The reaction O-H* + Ru(EtCp)2 → O-Ru(EtCp)* + EtCpH (Ru(EtCp)2 = bis(ethylcyclopentadienyl)ruthenium) at a full inhibitor layer of acetic acid (bound by AcOH + OH* → C2H3O2* + H2O; 3.4 per nm²) on amorphous SiO2 with 4.1 OH per 100 Å² of surface (surface cell area 1.45 nm², p = 10 Pa) was studied in transition-state theory on optB88-vdW//r2SCAN+rVV10 (remark: not checked against measurements; one patch of a glass that a learned potential made; the slab has a lower form; with estimated vibrations), where its Arrhenius activation energy of the reaction from the adsorbed state (250 °C) equals 2.81 eV, its log10 of the rate constant of the reaction from the adsorbed state in s⁻¹ (250 °C) equals -16.0, its log10 of the reverse rate constant in s⁻¹ (250 °C) equals 7.1, its log10 of the rate constant of desorption of the gaseous product in s⁻¹ (250 °C) equals 13.0 and its log10 of the reaction probability per collision (250 °C) equals -24.4.